{"compound": "NH₂/H-terminated AlN(10-10) (one NH₂ per surface Al, one H per surface N)", "system": "reaction N-H* + N-Al(NH2)2* → (N)2Al(NH2)* + NH3 (condensation; following N-H* + AlMe3 → N-AlMe2* + CH4 and then N-AlMe2* + NH3 → N-AlMe(NH2)* + CH4 and then N-AlMe(NH2)* + NH3 → N-Al(NH2)2* + CH4; the grafted Al is bonded to one N and one NH2 of the surface), 0.93 nm² cell", "method": "transition-state theory on rev-vdW-DF2//r2SCAN+rVV10", "remark": "not checked against measurements; may be largely strain; the products lie above the transition state", "log₁₀ k at 100 °C (barrier crossing, k in s⁻¹)": 7.0, "log₁₀ k at 200 °C (barrier crossing, k in s⁻¹)": 8.3, "log₁₀ k at 300 °C (barrier crossing, k in s⁻¹)": 9.1, "log₁₀ k at 400 °C (barrier crossing, k in s⁻¹)": 9.7}
{"compound": "gallium nitride (GaN)", "system": "complex of phosphorus at the nitrogen position and boron at the gallium position, charge +1, spin 1/2, about Cs symmetry", "method": "r2SCAN on HSE06 geometries", "remark": "this charge is never the stable one", "total net spin on boron atoms [electrons]": 0.04, "total net spin on gallium atoms [electrons]": 0.03, "total net spin on nitrogen atoms [electrons]": 0.62, "total net spin on phosphorus atoms [electrons]": 0.30}
{"compound": "Al diffusion along the Σ9 (221)[1-10] symmetric tilt grain boundary in fcc Ir", "method": "RPBE", "remark": "the same calculation in r2SCAN missed its lab check", "activation enthalpy of diffusion in the [1-10] direction, including any defect formation enthalpy [eV]": 2.08, "activation enthalpy of diffusion in the [11-4] direction, including any defect formation enthalpy [eV]": 2.77, "activation energy difference relative to bulk diffusion, along the easiest direction [eV]": -1.77, "E_a,gb(min) − E_a,bulk + ΔE_seg [eV]": -1.90}
{"compound": "zinc-blende CdS", "space_group": "F-43m", "system": "argon in an interstitial position", "method": "HSE", "nearest-neighbor Ar-Cd distance (charge state 0) [Å]": 2.73}
{"compound": "InP model cluster In(OH)₂(H₂O)-PH₂ at the second intermediate of its indium–phosphorus bond cleavage by HF in aqueous medium", "system": "4 further explicit waters, etchant at 1 mol/L, a path on which the metal first binds the new group; at this point: with the bond whole and a new group other than water on the metal", "method": "ωB97M-V/SMD//B3LYP-D4", "WBI(In–P_leaving)": 0.42, "IAO net charge q(In) of the central atom [e]": 1.48, "leaving P atom charge (IAO) [e]": 0.19, "In–F Wiberg index for the newly created bond": 0.37}
{"compound": "V_Ge near the Al₂O₃/Ge(001) interface", "system": "4.7 Å into the Ge from interface 1, the upper (001) face of Ge against Al2O3, at a site bonded to 4 Ge", "method": "HSE", "remark": "one site in one model; one charge is only metastable; not converged with the cell's size; this method missed its lab check", "trap energy E_T − E_V for the +1/0 transition, referenced to the Ge valence band [eV]": -0.36, "CTL (+1/0) depth below the Ge CBM [eV]": 1.02, "(+1/0) charge transition level above the VBM of amorphous Al₂O₃ [eV]": 1.92, "(+1/0) charge transition level below the CBM of amorphous Al₂O₃ [eV]": 3.51, "trap energy E_T − E_V for the 0/-2 transition, referenced to the Ge valence band [eV]": -0.03, "CTL (0/-2) depth below the Ge CBM [eV]": 0.70}
{"compound": "Cu_6 supported on non-terminated Ge(100) with a p(2×2) buckled-dimer structure", "system": "lowest form found, unreacted with the surface", "method": "GGA-PBEsol", "remark": "the same calculation in r2SCAN+rVV10 missed its lab check; an atom lies within the surface; may include a change of the surface itself; includes the cost of raising sunken adatoms to the surface; includes a change of depth between the clusters; rests on an intact structure that is metastable against reacting with the surface", "ΔE for detaching one adatom to infinite separation on the surface [eV]": 0.08}
{"compound": "F-covered monoclinic ZrO₂(-111), 18.0 F atoms/nm²", "system": "reaction ZrCl2* + F* + SiCl4(g) → ZrCl3* + SiFCl3(g) at a top Zr atom (originally bonded to 6 F; already out on the surface, 6.4 Å from its lattice site), in a rebuilt form of the surface, 1.33 nm² cell", "method": "rev-vdW-DF2//r2SCAN+rVV10", "remark": "not checked against measurements; the surface has many rebuilt forms, and lower ones may exist; the surface is metastable, as it has a lower form", "ΔE_rxn for the ligand-uptake step [eV]": -0.22}
{"compound": "reaction AlH(CH3)2* → Al(CH3)2* + H* on Al-terminated γ-TiAl(110) precovered with 4.4 N(CH3)2 per nm²", "system": "1.37 nm² cell", "method": "harmonic transition-state theory on optB88-vdW//rev-vdW-DF2", "remark": "the same calculation in rev-vdW-DF2 missed its lab check on clean surfaces' barriers; the layer rearranges into a higher form than its reference, and a lower one may exist", "log10 k_b (s⁻¹ per site, unit coverages) at 300 °C": 5.4, "log10(s_r) at 300 °C, with s_r the reactive sticking coefficient without blocking by the layer": 0.0}
{"compound": "interstitial H near the Si₃N₄/GaN interfaces on both polar faces", "system": "4.7 Å into the amorphous Si3N4 from interface 2, the N face, (000-1), of GaN against Si3N4, bonded to 1 N at charge +1, bonded to 1 Si at charge -1, Fermi level at the VBM of GaN, against H2 molecules", "method": "HSE", "remark": "one site in one model; not checked against measurements", "defect formation energy in charge state +1 [eV]": -3.04, "defect formation energy in charge state -1 [eV]": 3.25}
{"compound": "gaseous AlMe(PH3)", "system": "name: methyl(phosphine)aluminium", "method": "binary-encounter-Bethe (BEB) theory on G0W0 levels//ωB97X-D3(BJ)", "remark": "not checked against measurements", "electron-impact ionization rate constant (Maxwellian EEDF, T_e = 2 eV) [m³/s]": 1.4e-15, "electron-impact ionization rate constant (Maxwellian EEDF, T_e = 3 eV) [m³/s]": 6.9e-15, "electron-impact ionization rate constant (Maxwellian EEDF, T_e = 5 eV) [m³/s]": 3.1e-14, "electron-impact ionization rate constant (Maxwellian EEDF, T_e = 10 eV) [m³/s]": 1.2e-13}
{"compound": "alpha-Al₂O₃", "system": "complex of yttrium at the aluminum position and hafnium at the aluminum position, charge -1", "method": "r²SCAN", "Bader charge of one Al atom 2.6 Å from the defect center [e]": 2.51, "Bader charge of one O atom 2.8 Å from the defect center [e]": -1.63, "Bader charge of one O atom 2.9 Å from the defect center [e]": -1.60, "Bader charge of one O atom 3.0 Å from the defect center [e]": -1.62, "Bader charge of one O atom 3.2 Å from the defect center [e]": -1.61, "Bader charge of one O atom 3.4 Å from the defect center [e]": -1.64}
{"compound": "Ni(111) (FM state) with Hf on one Ni site 4.0 Å deep", "method": "r2SCAN+rVV10 on rescaled rev-vdW-DF2 geometries", "remark": "the same calculation in rev-vdW-DF2 missed its lab check on pure metals", "incorporation energy of Hf in place of Ni with respect to crystalline Hf and ferromagnetic crystalline Ni [eV]": -0.78}
{"compound": "water attack on the Si–O bond in SiF₃–OGe(OH)₃, aided by H₃PO₄, in aqueous solution, a cluster representing oxide on SiGe", "system": "3 further explicit waters, etchant at 1 mol/L, associative path", "method": "PBE0-D3(BJ)/SMD//B3LYP-D4", "remark": "this method missed its lab check", "ΔG(separated reactants → reactant complex) at 25 °C [kJ/mol]": 15.3}
{"compound": "Sc_Ni in NiSi(111) (Ni/Si-terminated, site depth 0.3 Å)", "system": "axes b < a < c, Sc relaxes off the site", "method": "r2SCAN+rVV10 on rescaled rev-vdW-DF2 geometries", "remark": "the same calculation in rev-vdW-DF2 missed its lab check on pure metals; a host atom moved far off its site", "incorporation energy of Sc in place of Ni with respect to crystalline Sc and ferromagnetic crystalline Ni [eV]": -0.25}
{"compound": "atomic H adsorbed on Ru(10-15) precovered with 1.8 (EtCp) per nm²", "system": "1.69 nm² cell", "method": "RPBE//rev-vdW-DF2", "remark": "the same calculation in rev-vdW-DF2 missed its lab check on clean surfaces; the clean surface's cell may differ in width", "shift in adsorption energy vs. the clean surface (positive if weaker) [eV]": 0.02}